Calculated properties

compound; space group; case; theory; remark; result
non-crystalline In–Ga–Zn oxide with [In]:[Ga]:[Zn] = 1:3:6; -; "Ga atom (with a share of the trapped electrons; neighbours O at 1.88, 1.89 and 1.96 Å; nearest metal Ga at 2.39 Å; 1.73 Å from the defect) at an O vacancy with one H 3.7 Å away (charge -1; as H on metal; the missing O was bonded to 1 Ga and 3 Zn; the metals nearest to the vacant site are Ga at 1.3 Å, Ga at 1.7 Å, Zn at 2.3 Å, Zn at 3.3 Å and Zn at 3.4 Å)"; LAK ΔSCF on r²SCAN geometries; "not checked against measurements; a learned potential made the glass; metals trap two of the electrons, and in HSE06 such forms are almost never as stable as charge +1; without the cell's charged background, about 0.2 eV higher per unit of positive charge"; Ga 2p BE shift vs. mean Ga BE of the defect-free film -0.16 eV
Ga2O3 in the amorphous state; -; nearest metal to an H on metal at interstitial H (charge -1); r²SCAN ΔSCF; "not checked against measurements; a learned potential made the glass; without the cell's charged background, about 0.2 eV higher per unit of positive charge; some sites aren't minima in HSE06; some sites include a lasting rearrangement of the glass; most sites probably have a lower form"; "mean shift in Ga 2p core-electron binding energy (ΔCEBE) across 33 sites where the atom is gallium, measured from that element's average in the defect-free film -0.39 eV; minimum Ga 2p core-level binding-energy shift over 33 Ga sites (relative to the Ga mean in the defect-free film) -0.88 eV; highest gallium 2p binding-energy shift among the 33 sites occupied by gallium, with that element's mean in the defect-free film taken as zero 0.12 eV; average Ga 2p binding energy of the 18 sites bonded to 3 O and 1 H minus the average for Ga in the defect-free film -0.30 eV; average Ga 2p binding energy of the 12 sites bonded to 4 O and 1 H minus the average for Ga in the defect-free film -0.47 eV; average Ga 2p binding energy of the 3 sites bonded to 5 O and 1 H minus the average for Ga in the defect-free film -0.53 eV"
amorphous ternary oxide containing indium and gallium in a mole ratio of 1 to 5; -; "Ga atom (with a share of the trapped electrons; neighbours O at 1.86, 1.89 and 1.90 Å; nearest metal In at 2.62 Å; 4.11 Å from the defect) at interstitial H (charge -1; as a hydroxyl; nearest metals Ga at 2.3 Å, Ga at 2.7 Å, Ga at 2.7 Å, Ga at 2.7 Å and In at 2.8 Å)"; r²SCAN ΔSCF; "not checked against measurements; a learned potential made the glass; metals trap two of the electrons, and in HSE06 such forms are almost never as stable as charge +1; includes a lasting rearrangement of the glass; without the cell's charged background, about 0.2 eV higher per unit of positive charge"; Ga 2p BE shift vs. mean Ga BE of the defect-free film -0.48 eV
amorphous In-Ga-Zn oxide (In:Ga:Zn = 4:1:1); -; "nearest metal to an H on metal at an O vacancy holding one H (charge -1; with two electrons trapped on metals)"; r²SCAN ΔSCF; "not checked against measurements; a learned potential made the glass; without the cell's charged background, about 0.2 eV higher per unit of positive charge; most sites may ionize in a larger cell; some sites aren't minima in HSE06; most sites are probably less stable than at charge +1"; "mean shift in Ga 2p core-electron binding energy (ΔCEBE) across 4 sites where the atom is gallium, measured from that element's average in the defect-free film -0.11 eV; minimum Ga 2p core-level binding-energy shift over 4 Ga sites (relative to the Ga mean in the defect-free film) -0.25 eV; highest gallium 2p binding-energy shift among the 4 sites occupied by gallium, with that element's mean in the defect-free film taken as zero -0.05 eV"
amorphous ternary oxide containing gallium and zinc in a mole ratio of 5 to 1; -; "Ga atom (neighbours O at 1.85, 1.87, 1.92, 1.96 and 2.07 Å; nearest metal Ga at 2.89 Å), defect-free, quenched sample 6"; r²SCAN ΔSCF; "not checked against measurements; a learned potential made the glass"; Ga 2p BE shift vs. mean Ga BE of the defect-free film -0.36 eV
non-crystalline In–Ga–Zn oxide with [In]:[Ga]:[Zn] = 2:3:1; -; "Ga atom (neighbours O at 1.87, 1.88 and 1.93 Å; H at 1.53 Å; nearest metal Ga at 3.02 Å; 1.53 Å from the defect) at an O vacancy with one H 3.0 Å away (charge -1; as H on metal; the missing O was bonded to 2 Ga and 1 Zn; the metals nearest to the vacant site are Zn at 1.8 Å, In at 2.0 Å, In at 2.5 Å, Ga at 3.3 Å and Ga at 3.5 Å)"; LAK ΔSCF on r²SCAN geometries; "not checked against measurements; a learned potential made the glass; metals trap two of the electrons, and in HSE06 such forms are almost never as stable as charge +1; includes a lasting rearrangement of the glass; without the cell's charged background, about 0.2 eV higher per unit of positive charge"; Ga 2p BE shift vs. mean Ga BE of the defect-free film 0.14 eV
amorphous ternary oxide containing gallium and zinc in a mole ratio of 2 to 1; -; "Ga atom (with a share of the trapped electrons; neighbours O at 1.87, 1.89 and 1.94 Å; nearest metal Ga at 2.67 Å; 1.43 Å from the defect) at an O vacancy (charge 0; the missing O was bonded to 2 Ga and 1 Zn; nearest metals Ga at 1.4 Å, Ga at 1.7 Å, Zn at 2.1 Å, Ga at 3.5 Å and Ga at 3.8 Å)"; r²SCAN ΔSCF; "not checked against measurements; a learned potential made the glass"; Ga 2p BE shift vs. mean Ga BE of the defect-free film -0.32 eV
non-crystalline In–Ga–Zn oxide with [In]:[Ga]:[Zn] = 1:4:1; -; "Ga atom (with a share of the trapped electrons; neighbours O at 1.86, 1.87 and 2.03 Å; nearest metal Ga at 2.60 Å; 2.44 Å from the defect) at interstitial H (charge -1; as a hydroxyl; nearest metals Ga at 2.4 Å, Ga at 2.4 Å, Ga at 2.5 Å, In at 2.6 Å and Ga at 2.8 Å)"; r²SCAN ΔSCF; "not checked against measurements; a learned potential made the glass; metals trap two of the electrons, and in HSE06 such forms are almost never as stable as charge +1; includes a lasting rearrangement of the glass; without the cell's charged background, about 0.2 eV higher per unit of positive charge"; Ga 2p BE shift vs. mean Ga BE of the defect-free film -0.51 eV
amorphous ternary oxide containing indium and gallium in a mole ratio of 2 to 1; -; "Ga atom (neighbours O at 1.88, 1.91, 1.96 and 2.21 Å; H at 1.56 Å; nearest metal Ga at 2.79 Å; 1.56 Å from the defect) at interstitial H (charge -1; as H on metal; nearest metals Ga at 1.6 Å, In at 2.1 Å, Ga at 3.0 Å, Ga at 3.1 Å and Ga at 3.4 Å)"; r²SCAN ΔSCF; "not checked against measurements; a learned potential made the glass; usually not the lowest form at this charge; without the cell's charged background, about 0.2 eV higher per unit of positive charge"; Ga 2p BE shift vs. mean Ga BE of the defect-free film -0.61 eV
amorphous InGaZnO4 of low density (5.24 g/cm³); -; "metal with a share of the trapped electrons at interstitial H (charge -1; with two electrons trapped on metals)"; LAK ΔSCF on r²SCAN geometries; "not checked against measurements; a learned potential made the glass; without the cell's charged background, about 0.2 eV higher per unit of positive charge; most sites include a lasting rearrangement of the glass; most sites are probably less stable than at charge +1"; "mean shift in Ga 2p core-electron binding energy (ΔCEBE) across 11 sites where the atom is gallium, measured from that element's average in the defect-free film -0.38 eV; minimum Ga 2p core-level binding-energy shift over 11 Ga sites (relative to the Ga mean in the defect-free film) -0.77 eV; highest gallium 2p binding-energy shift among the 11 sites occupied by gallium, with that element's mean in the defect-free film taken as zero -0.14 eV"
amorphous ternary oxide containing indium and gallium in a mole ratio of 1 to 2; -; "Ga atom (with a share of the trapped electrons; neighbours O at 1.84, 1.89 and 1.94 Å; nearest metal In at 2.55 Å; 1.39 Å from the defect) at an O vacancy (charge 0; the missing O was bonded to 2 In and 1 Ga; nearest metals Ga at 1.4 Å, In at 2.1 Å, In at 2.5 Å, Ga at 2.9 Å and Ga at 3.3 Å)"; LAK ΔSCF on r²SCAN geometries; "not checked against measurements; a learned potential made the glass"; Ga 2p BE shift vs. mean Ga BE of the defect-free film -0.55 eV
amorphous In-Ga oxide (In:Ga = 1:1); -; "Ga atom (neighbours O at 1.79, 1.83, 1.85 and 1.89 Å; nearest metal In at 2.87 Å), defect-free, quenched sample 5"; HSE06 ΔSCF on r²SCAN geometries; "not checked against measurements; a learned potential made the glass"; Ga 2p BE shift vs. mean Ga BE of the defect-free film -0.37 eV
zinc-blende GaAs; F-43m; Se on As's site, charge +1, atom: Ga with 3 As at 2.43 Å and 1 Se at 2.56 Å, 2.6 Å from the defect; r²SCAN ΔSCF; "such values missed their lab check, which had only other elements; one k-point can split like atoms by about 0.3 eV"; "Ga 2p XPS chemical shift relative to the defect-free host 0.57 eV; Ga 2p initial-state CLS vs. defect-free bulk 0.52 eV; final-state relaxation contribution to the Ga 2p BE shift from the perfect-lattice value 0.05 eV"
non-crystalline In–Ga–Zn oxide with [In]:[Ga]:[Zn] = 3:2:1; -; "Ga atom (with a share of the trapped electrons; neighbours O at 1.94, 2.00, 2.05 and 2.10 Å; nearest metal In at 2.64 Å; 1.66 Å from the defect) at an O vacancy with one H 2.9 Å away (charge -1; as H on metal; the missing O was bonded to 1 In, 1 Ga and 2 Zn; the metals nearest to the vacant site are Ga at 1.7 Å, In at 1.9 Å, Zn at 2.2 Å, Zn at 2.3 Å and In at 3.6 Å)"; HSE06 ΔSCF on r²SCAN geometries; "not checked against measurements; a learned potential made the glass; it may ionize in a larger cell; metals trap two of the electrons, and in HSE06 such forms are almost never as stable as charge +1; without the cell's charged background, about 0.2 eV higher per unit of positive charge"; Ga 2p BE shift vs. mean Ga BE of the defect-free film 0.08 eV
wurtzite GaN; -; W_i, charge 0, atom: Ga with 3 N at 1.90 to 2.43 Å and 1 W at 2.31 Å, 2.3 Å from the defect; r²SCAN ΔSCF; "such values missed their lab check, which had only other elements; metastable, as the same atoms form a lower defect"; "Ga 2p XPS chemical shift relative to the defect-free host -0.50 eV; Ga 2p initial-state CLS vs. defect-free bulk -0.04 eV; final-state relaxation contribution to the Ga 2p BE shift from the perfect-lattice value -0.46 eV"
amorphous ternary oxide containing gallium and zinc in a mole ratio of 1 to 1; -; "Ga atom (with a share of the trapped electrons; neighbours O at 1.89 and 1.96 Å; H at 1.64 Å; nearest metal Ga at 2.49 Å; 1.23 Å from the defect) at an O vacancy holding one H (charge -1; as H on metal; the missing O was bonded to 2 Ga and 1 Zn; nearest metals Ga at 1.2 Å, Ga at 1.8 Å, Zn at 2.1 Å, Ga at 3.4 Å and Ga at 3.7 Å)"; HSE06 ΔSCF on r²SCAN geometries; "not checked against measurements; a learned potential made the glass; metals trap two of the electrons; without the cell's charged background, about 0.2 eV higher per unit of positive charge"; Ga 2p BE shift vs. mean Ga BE of the defect-free film -0.24 eV
3C-GaP; -; Si_Ga–O_P center, charge 0, atom: Ga with 1 O at 1.97 Å and 3 P at 2.33 to 2.45 Å, 2.0 Å from the defect; r²SCAN ΔSCF; "such values missed their lab check, which had only other elements; one k-point can split like atoms by about 0.3 eV"; "Ga 2p XPS chemical shift relative to the defect-free host 0.39 eV; Ga 2p initial-state CLS vs. defect-free bulk 0.17 eV; final-state relaxation contribution to the Ga 2p BE shift from the perfect-lattice value 0.22 eV"
non-crystalline In–Ga–Zn oxide with [In]:[Ga]:[Zn] = 1:3:2; -; "Ga atom (with a share of the trapped electrons; neighbours O at 1.95, 1.95 and 1.98 Å; nearest metal Zn at 2.56 Å; 1.46 Å from the defect) at an O vacancy with one H 2.6 Å away (charge -1; as H on metal; the missing O was bonded to 1 Ga and 3 Zn; the metals nearest to the vacant site are Ga at 1.5 Å, Zn at 1.7 Å, Zn at 1.8 Å, Zn at 3.0 Å and Ga at 3.3 Å)"; r²SCAN ΔSCF; "not checked against measurements; a learned potential made the glass; metals trap two of the electrons, and in HSE06 such forms are almost never as stable as charge +1; without the cell's charged background, about 0.2 eV higher per unit of positive charge"; Ga 2p BE shift vs. mean Ga BE of the defect-free film -0.30 eV
amorphous ternary oxide containing gallium and zinc in a mole ratio of 1 to 2; -; "Ga atom (with a share of the trapped electrons; neighbours O at 1.90, 1.96 and 1.97 Å; nearest metal Zn at 2.38 Å; 2.71 Å from the defect) at an O vacancy holding one H (charge -1; as H on metal; the missing O was bonded to 1 Ga and 2 Zn; nearest metals Zn at 1.3 Å, Zn at 2.0 Å, Ga at 2.7 Å, Ga at 3.2 Å and Ga at 3.4 Å)"; r²SCAN ΔSCF; "not checked against measurements; a learned potential made the glass; metals trap two of the electrons, and in HSE06 such forms are almost never as stable as charge +1; without the cell's charged background, about 0.2 eV higher per unit of positive charge"; Ga 2p BE shift vs. mean Ga BE of the defect-free film -0.54 eV
(0001) Al0.25Ga0.75N capped with Al2O3; -; "Ga atom (bonded to 1 O at 1.91 Å and 3 N at 1.93 to 1.97 Å; 3.5 Å from the defect's centre; 0.9 Å into the Al0.25Ga0.75N from the interface at the Ga face (0001) of Al0.25Ga0.75N) at interstitial H (charge +1; 0.7 Å into the amorphous Al2O3 from the interface at the Ga face (0001) of Al0.25Ga0.75N) in a stack"; PBEsol ΔSCF on HSE06 geometries; "atoms' shifts narrowly missed their lab check; one small model of the interface; the glass has partly ordered; a bond of the stack has broken"; "shift in the gallium 2p core-electron binding energy from its mean inside the pristine Al0.25Ga0.75N 0.76 eV; initial-state component of the Ga 2p binding-energy shift, referenced to the average peak position inside the pristine Al0.25Ga0.75N 0.52 eV; screening contribution to the Ga 2p core-level shift, referenced to the average inside the Al0.25Ga0.75N without the defect 0.24 eV"
amorphous ternary oxide containing indium and gallium in a mole ratio of 3 to 1; -; "Ga atom (neighbours O at 1.83, 1.83, 1.84 and 1.87 Å; nearest metal Ga at 3.14 Å), defect-free, quenched sample 6"; HSE06 ΔSCF on r²SCAN geometries; "not checked against measurements; a learned potential made the glass"; Ga 2p BE shift vs. mean Ga BE of the defect-free film -0.11 eV